Simulation summary

r²SCAN gives Zn-Zr co-doped wurtzite AlN with 8.33% Zn and 8.33% Zr on the cation sites ((0001) film at +3% biaxial strain, one quasi-random Al40Zn4Zr4N48 cell, uniform polarization reversal through the layered hexagonal structure) (remark: not checked against measurements) an energy barrier for polarization reversal of 180.4 meV per formula unit, an energy offset of the reversed-polarization state from the starting state, without dopant migration of -2.0 meV per formula unit and a P_sp (half the switching charge along c) of 110.0 μC cm⁻². r²SCAN gives Y,Gd-codoped polar orthorhombic (Pca2_1) HfO2 with Y on 6.25% and Gd on 6.25% of the cation sites and compensating vacancies on 3.12% of the O sites (stress-free, one quasi-random Hf28Y2Gd2O62 cell, lowest unconstrained path found for polarization reversal in 32 formula units) (remark: not checked against measurements) an energy barrier for polarization reversal of 38.1 meV per formula unit. GGA-PBEsol gives polar orthorhombic (Pca21) ZrO2 with Ca on 6.25% of the cation sites and Mo on 6.25% of the cation sites (stress-free, one quasi-random Zr28Ca2Mo2O64 cell, uniform polarization reversal with oxygen crossing the cation planes, through Pbcm) (remark: not checked against measurements) an energy barrier for polarization reversal of 117.7 meV per formula unit, an energy offset of the reversed-polarization state from the starting state, without dopant migration of 1.8 meV per formula unit and a P_sp (half the switching charge along c) of 67.4 μC cm⁻². HSE06 on r2SCAN+rVV10 geometries predicts that the polar Pca2₁ phase of Hf0.5Zr0.5O2 with 9.38 cat.% Sc and 9.38 cat.% P (stress-free, one quasi-random Hf13Zr13Sc3P3O64 cell, uniform polarization reversal with oxygen crossing the cation planes, through Pbcm) (remark: not checked against measurements) has an energy barrier for polarization reversal of 163.0 meV per formula unit.